First-principles data

We ran DFT-HSE06 on orthorhombic barium titanium oxide and found that its calculated minimum direct energy gap is 4.19 eV and its calculated band-gap energy (incl. SOC) is 3.75 eV. Measurements on BaTiO3 (tetragonal, P4mm) find a smallest direct gap of 3.05 eV (single crystal, 298 K, from k^2 extrapolation, optical absorption edge) and a band gap of 3.2 eV (approximate).
We ran DFT-HSE06 on thallium mercury neptunium iodide (Tl2HgNpI6) (R3) and found that its calculated minimum direct energy gap is 1.63 eV.
When radium calcium indium oxide (RaCa2In6O12) (P-6) is calculated with DFT-HSE06, the calculated minimum direct energy gap is 3.53 eV, the calculated band-gap energy (incl. SOC) is 3.52 eV and the calculated smallest direct gap including spin–orbit coupling (SOC) is 3.54 eV.
When barium samarium ruthenium oxide (Ba2SmRuO6) (Fm-3m) is calculated with DFT-HSE06 (remark: 4f levels left out), the calculated minimum direct energy gap is 2.40 eV.
We ran DFT-r2SCAN on KBa2ReO6 (P21/c) and found that its calculated minimum direct energy gap is 2.62 eV and its calculated band-gap energy (incl. SOC) is 2.48 eV.
When lithium thallium platinum oxide (Li3Tl3PtO8) (R-3m) is calculated with DFT-HSE06, the calculated minimum direct energy gap is 2.01 eV, the calculated band-gap energy (incl. SOC) is 1.85 eV and the calculated smallest direct gap including spin–orbit coupling (SOC) is 1.85 eV.
When CuZnRhF6 (P42nm) is calculated with DFT-HSE06, the calculated minimum direct energy gap is 1.36 eV and the calculated band-gap energy (incl. SOC) is 1.27 eV.
When Y2TiSnO7 (Imma) is calculated with GW (G₀W₀@r2SCAN), the calculated minimum direct energy gap is 5.31 eV, the Z factor at the valence band edge is 0.77, the quasiparticle weight at the conduction band minimum is 0.74, the calculated band-gap energy (incl. SOC) is 5.12 eV and the calculated smallest direct gap including spin–orbit coupling (SOC) is 5.30 eV.
When rubidium tin hydride (RbSnH) (P21/m) is calculated with DFT-HSE06, the calculated minimum direct energy gap is 1.01 eV, the calculated band-gap energy (incl. SOC) is 0.95 eV and the calculated smallest direct gap including spin–orbit coupling (SOC) is 0.96 eV.
We ran GW (G₀W₀@r2SCAN) on HfOS (P213) and found that its calculated minimum direct energy gap is 5.11 eV, its Z factor at the valence band edge is 0.79, its quasiparticle weight at the conduction band minimum is 0.81, its calculated band-gap energy (incl. SOC) is 4.26 eV and its calculated smallest direct gap including spin–orbit coupling (SOC) is 5.04 eV.
We ran DFT-HSE06 on double perovskite Cs2KScCl6 and found that its calculated minimum direct energy gap is 5.70 eV and its calculated band-gap energy (incl. SOC) is 5.68 eV.
When Ba1 Hf1 O7 Si2 (C2) is calculated with DFT-HSE06, the calculated minimum direct energy gap is 6.73 eV, the calculated band-gap energy (incl. SOC) is 6.64 eV and the calculated smallest direct gap including spin–orbit coupling (SOC) is 6.73 eV.